Calculated properties

| crystal | system | theory | remark | log10 of the first-order pre-exponential factor for reaction of the adsorbed species in s⁻¹ at 250 °C | log10 of the surface reaction rate constant relative to the adsorbed state, k in s⁻¹, T = 250 °C |
|---|---|---|---|---|---|
| amorphous SiO2 film surface with an areal OH density of 4.1/nm² | reaction O-H* + HfCp(NMe2)3 → O-Hf(C5H5)(NMe2)2* + HNMe2 (HfCp(NMe2)3 = (cyclopentadienyl)tris(dimethylamido)hafnium) at a full inhibitor layer of butyltrihydroxysilane (bound by Si(nBu)(OH)3 + H* → SiC4H11O2* + H2O; 2.8 per nm²), surface cell area 1.45 nm², p = 10 Pa | transition-state theory on r²SCAN+rVV10 | not checked against measurements; an unconfirmed saddle; one patch of a glass that a learned potential made; the slab has a lower form; with estimated vibrations | 10.2 | -2.2 |
| clean W(110) surface | reaction AlMe3 → C3H8Al* + H* (by C-H scission; AlMe3 = trimethylaluminium) at a full inhibitor layer of acetic acid (bound by AcOH → C2H3O2* + ½ H2; 7.4 per nm²), surface cell area 1.48 nm², p = 10 Pa | transition-state theory on r²SCAN+rVV10 | not checked against measurements; the inhibitors move aside, over an unknown barrier; with estimated vibrations | 13.1 | -21.6 |
| bare Ru(0001) | reaction [C4H7O2]* + Ru(EtCp)2 → EtCp* + [C4H7O2]Ru(EtCp)* (Ru(EtCp)2 = bis(ethylcyclopentadienyl)ruthenium) at a full inhibitor layer of butanoic acid (bound by nPrCOOH → C4H7O2* + ½ H2; 6.3 per nm²), less one molecule per cell,, 1.57 nm² cell, gas at 10 Pa | transition-state theory on r²SCAN+rVV10 | not checked against measurements; from a constrained structure, not a true saddle; with estimated vibrations | 12.8 | -55.2 |
| amorphous Si3N4, surface groups: 4.3 NH2/nm² + 4.3 NH/nm² | reaction Mo(CO)6 → Mo(CO)5* + CO at a full inhibitor layer of butanoic acid (bound by nPrCOOH + NH2* → C4H7O2* + NH3; 4.3 per nm²), surface cell area 1.16 nm², p = 10 Pa | transition-state theory on r²SCAN+rVV10 | not checked against measurements; its edge-sharing tetrahedra may be unusually reactive; one patch of a glass that a learned potential made; the slab has a lower form; with estimated vibrations | 12.2 | -10.9 |
| clean Cu(111) surface | reaction [C2H3O2]* + Ta(NMe2)5 → NMe2* + [C2H3O2]Ta(NMe2)4* (Ta(NMe2)5 = pentakis(dimethylamido)tantalum) at a full inhibitor layer of acetic acid (bound by AcOH → C2H3O2* + ½ H2; 6.7 per nm²), less one molecule per cell,, surface cell area 1.48 nm², p = 10 Pa | transition-state theory on r²SCAN+rVV10 | not checked against measurements; a surface atom is drawn up, over an unknown barrier; from a constrained structure, not a true saddle; the constraint may raise the top; with estimated vibrations | 14.1 | -2.7 |